First-principles data

Within r²SCAN, Al$_{2}$NiCo (P4/mmm) is found to have an interband ε2 (0.5 eV) of 16, an interband ε2 (0.75 eV) of 11, an interband ε2 (1 eV) of 9.9, an interband ε2 (1.25 eV) of 9.9, an interband ε2 (1.5 eV) of 9.4 and an interband ε2 (2 eV) of 9.4. Within r²SCAN, Ga$_{2}$Pt$_{7}$Sr$_{3}$ (R-3m) is found to have an interband ε2 (0.5 eV) of 57, an interband ε2 (0.75 eV) of 51, an interband ε2 (1 eV) of 43, an interband ε2 (1.25 eV) of 42, an interband ε2 (1.5 eV) of 27 and an interband ε2 (2 eV) of 19. PdRhTi$_{2}$ (P4/mmm) was studied in r²SCAN, where its interband ε2 (3 eV) equals 16 and its interband ε2 (5 eV) equals 11. Within r²SCAN, Ga$_{3}$In$_{2}$Ca$_{3}$ (Cmcm) is found to have an interband ε2 (3 eV) of 15 and an interband ε2 (5 eV) of 4.7. Ta4GaC2 (Cmcm) was studied in r²SCAN, where its interband ε2 (0.5 eV) equals 67, its interband ε2 (0.75 eV) equals 45, its interband ε2 (1 eV) equals 37, its interband ε2 (1.25 eV) equals 28, its interband ε2 (1.5 eV) equals 26 and its interband ε2 (2 eV) equals 25. Within r²SCAN, ZnRh$_{4}$Y$_{5}$ (P4/mmm) is found to have an interband ε2 (3 eV) of 8.7 and an interband ε2 (5 eV) of 9.5. Rh$_{3}$Co$_{2}$ (C2/m) was studied in r²SCAN, where its interband ε2 (3 eV) equals 17 and its interband ε2 (5 eV) equals 5.2. Mo$_{4}$Ta$_{3}$Ti$_{2}$ (P-3m1) was studied in r²SCAN, where its interband ε2 (3 eV) equals 20 and its interband ε2 (5 eV) equals 19. Within r²SCAN, Ru$_{4}$ScY$_{3}$ (P4/mmm) is found to have an interband ε2 (3 eV) of 9.4 and an interband ε2 (5 eV) of 11. Ga$_{3}$IrSr$_{2}$ (P6$_{3}$/mmc) was studied in r²SCAN, where its interband ε2 (3 eV) equals 11 and its interband ε2 (5 eV) equals 6.6. Sn$_{3}$Pd$_{2}$RhScY$_{2}$ (Amm2) was studied in r²SCAN, where its interband ε2 (3 eV) equals 17 and its interband ε2 (5 eV) equals 8.1. Al$_{7}$Ag$_{2}$La$_{3}$ (R-3m) was studied in r²SCAN, where its interband ε2 (3 eV) equals 15 and its interband ε2 (5 eV) equals 8.0. HfScN$_{2}$ (R-3m) was studied in r²SCAN, where its interband ε2 (3 eV) equals 1.0 and its interband ε2 (5 eV) equals 4.9. Within r²SCAN, GaIn$_{2}$Au$_{4}$Ba (R-3m) is found to have an interband ε2 (0.5 eV) of 63, an interband ε2 (0.75 eV) of 56, an interband ε2 (1 eV) of 43, an interband ε2 (1.25 eV) of 34, an interband ε2 (1.5 eV) of 34 and an interband ε2 (2 eV) of 25. Within r²SCAN, Fe2IrPt (P4/mmm) is found to have an interband ε2 (0.5 eV) of 29, an interband ε2 (0.75 eV) of 26, an interband ε2 (1 eV) of 37, an interband ε2 (1.25 eV) of 47, an interband ε2 (1.5 eV) of 41 and an interband ε2 (2 eV) of 42. Sc2MgPd4Sn (R-3m) was studied in r²SCAN, where its interband ε2 (3 eV) equals 9.5 and its interband ε2 (5 eV) equals 11.